First-principles data

r2SCAN+D3(BJ)-ATM run on Ti2NbTa2Si5 [R3m] finished: DOS near EF (about ±0.2 eV) = 0.509 states/eV per atom
MACE-MPA-0 (machine-learned potential) run on FeSeO4 [Cmcm] (remark: not the ground state; doubtful: it relaxed to a cell whose proportions differ from the given one's by over 8%; without LO-TO splitting) finished: maximum zone-center phonon frequency (no LO-TO splitting) = 790 cm^-1